Calculated properties

At the PET-MAD-S 1.6 (machine-learned potential) level, triclinic Mg₄Si₃GeN₈ (P1) shows a formation energy per atom of -1.23 eV per atom.
According to rVV10, monoclinic Bi₂GaInS₂ (Cm) (remark: without LO-TO splitting) has a top zone-centre optical mode of 260 cm-1.
At the PBEsol level, hexagonal GaSc₃O (P6₃/mmc) shows a formation energy per atom of -1.55 eV per atom.
According to PBEsol, rhombohedral MoV₂TaO₆ (R3) (at 2.5 GPa) (remark: doubtful: it relaxed to a cell whose proportions differ from the given one's by over 8%; without LO-TO splitting) has a top zone-centre optical mode of 672 cm-1.
At the rigid-ion Morse (force field) level, trigonal CaSr₂O₃ (P3̄m1) (+0.5% biaxial strain in the (0001) plane) (remark: without LO-TO splitting) shows a top zone-centre optical mode of 502 cm-1.
According to HSE06, tetragonal Ga₂CoSe₄ (I4̄2m) (+1.5% biaxial strain in the (001) plane) has a magnetic moment of 0.00 μB per atom.
At the OFR2 level, HfTaTi2N4 (Pmm2) shows a density of states N(E) averaged over approximately EF ± 0.2 eV of 0.426 states/eV per atom.
At the PBE0 level, rhombohedral TaLaCa₂O₆ (R3̄) (+1.6% biaxial strain in the (0001) plane, other dimensions held) shows a computed bandgap energy of 5.88 eV.
At the Hartree-Fock level, orthorhombic AgNCO (Cmcm) (-1% biaxial strain in the (100) plane) shows a computed Eg (direct) of 11.46 eV.
According to HISS, hexagonal NbVC₂ (P6̄m2) (on the lattice of TaNbC2) has a lowest zone-center optical phonon frequency (negative if imaginary) of 237.7 cm-1.
According to r²SCAN, rocksalt CaO (-1% biaxial strain in the (111) plane) has an E(ε) − E(0) of 2.430 meV atom⁻¹ and an average in-plane normal stress (+ tensile, − compressive) of -2.568 GPa.
At the MACE-MPA-0 (machine-learned potential) level, triclinic Mg₂Si₃GeO₁₀ (P1̄) shows a bulk modulus of 161 GPa.